Computed values

When the (11-20) facet of InSbSn (R3m, rhombohedral) (6.3 Å film) is calculated with HSE06, the workfunction is 4.0 eV.
We ran PBEsol on O5TiW (Cm, monoclinic) and found that its incompressibility is 150 GPa.
When Co5Ni2Rh (Pmmn, orthorhombic) is calculated with PBEsol, the frequency of the lowest Γ-point optical mode (negative values denote imaginary frequencies) is 97.31 cm-1.
When the (1 1 0) facet of Ba2CdP2 (Cmc21, orthorhombic) (12.9 Å film) is calculated with PBEsol, the surface formation energy is 0.8 J m-2.
When a slab model of the (110) surface of Ag3PtZn4 (about 8 Å thick, with Cu for the outermost Ag) is calculated with HSE06, the N(E) within ~0.2 eV of EF is 0.255 states/eV per atom.
When a slab model of the (11-20) surface of AgAs2AuCa2 (about 9 Å thick, with Hg for the outermost Ag) is calculated with HSE06, the calculated bandgap is 0.0 eV.
We ran PBEsol on a neutral iridium vacancy (V(Ir)) in CuIr2Ta (I4/mmm, tetragonal) (32-atom cell) and found that its N(E) within ~0.4 eV of EF is 0.606 states/eV per atom.
When a germanium substitutional on gallium (Ge(Ga)) (site 6 of 8) in Ga8S2Se5Te (P1, triclinic) (1 in 16) is calculated with r2SCAN+D3(BJ) (remark: doubtful: the moment doesn't fit the electron count, so bands are partly filled on this k-mesh), the total spin magnetic moment of the cell is 0.766 μB and the largest single-site spin moment (m_max) is 0.084 μB.